Computed values

## MgPbPt6O8 (Pm-3)
TPSS results
remark: doubtful
density of states within about 0.4 eV of the Fermi level: 0.243 states/eV per atom

## ordered Sn0.25Si0.75O2 (P3), at a pressure of 1.5 GPa
GGA-PBEsol results
electron effective mass: 0.72 electron masses

## HfSnSi2O8 (I-4m2)
SevenNet-l3i5 (machine-learned potential) results
formation energy: -2.62 eV per atom

## NiWSi4 (F222)
PET-OMat-S (machine-learned potential) results
remark: without LO-TO splitting
highest zone-center phonon: 416 cm⁻¹

## KRbSeBr6 (P4/nmm)
B3LYP results
calculated band gap: 2.99 eV

## InSbSeTe2 (R3m), -1.5% uniaxial deformation along [1-100]
DFT-LDA results
volume: 28.2 Å³ per atom

## K4TiSe4 (P-43m)
PET-OMAD-S (machine-learned potential) results
remark: without LO-TO splitting
highest zone-center phonon: 333 cm⁻¹

## WAg (Cmme)
DFT-LDA results
lattice constant a: 3.119 Å
lattice constant b: 4.394 Å
lattice constant c: 9.190 Å
density: 15.39 g/cm³
mean distance to the nearest neighbour: 2.688 Å

## NbMoS2Se2 (P3m1)
PBE+D3(BJ) results
volume: 19.2 Å³ per atom

## CoBiO4 (Imma)
PBE+U results
lattice constant a: 5.688 Å
lattice constant b: 6.819 Å
lattice constant c: 8.560 Å

## AlBP2 (P-6m2)
HSEsol results
calculated band gap: 0.60 eV

## NaAlAsI (Fmmm), -0.5% (010) biaxial strain
MACE-MPA-0+D3(BJ) (machine-learned potential) results
energy relative to the unstrained cell: 0.305 meV/atom
mean in-plane stress, positive in tension: -0.375 GPa

## WCr2Si6 (C222), +2% (001) biaxial strain
GGA-PBEsol results
lattice constant a: 4.562 Å
lattice constant b: 7.853 Å
lattice constant c: 6.339 Å
density: 6.673 g/cm³
mean distance to the nearest neighbour: 2.459 Å
shortest distance from W to its first shell of neighbours: 2.542 Å

## GePbCSn (P-4m2)
DFT-LDA results
density of states within about 0.2 eV of the Fermi level: 0.111 states/eV per atom

## ScInAl2O6 (R3), -3% uniaxial deformation along [0001]
GGA-PBE results
volume: 10.1 Å³ per atom

## D022 vanadium trialuminide
MACE-MPA-0 (machine-learned potential) results
elastic constant C44: 100.3 GPa
Poisson's ratio (Hill average): 0.229
longitudinal speed of sound in a polycrystal: 7.707 km/s
transverse speed of sound in a polycrystal: 4.568 km/s
elastic Debye temperature: 621.6 K